| formula | space group | case | functional | remark | isotropic hyperfine constant a(²⁹Si) [MHz] | ²⁹Si dipolar hyperfine coupling T (A∥ = a_iso + 2T) [MHz] |
|---|---|---|---|---|---|---|
| diamond cubic Si | Fd-3m | Zn on Si's site next to Zn on Si's site, charge 0, spin 1, about D3d symmetry, nucleus: Si with 4 Si at 2.35 to 2.36 Å, 5.87 Å from the atom with the most spin, mean of 12 alike | PBEsol on HSE06 geometries | the ground state is unsure; probably depends on the cell's size; the isotropic part lacks core polarization | -0.44 | -0.55 |